Calculated properties

Nb₄Ni₅Si₃ [P2₁/m]
functional: r2SCAN
largest atomic moment: 0.50 μB
magnetisation: 0.24 T
size of the spin polarisation at Fermi level: 31 %
lead of parallel spins over the best other order: 8.2 meV per magnetic atom

Mn5AgGe4 [P4/nmm]
functional: r2SCAN
remark: the magnetic order is undecided
largest atomic moment: 3.98 μB
magnetisation: 0.00 T
size of the spin polarisation at Fermi level: 0.00 %
lead of parallel spins over the best other order: -41 meV per magnetic atom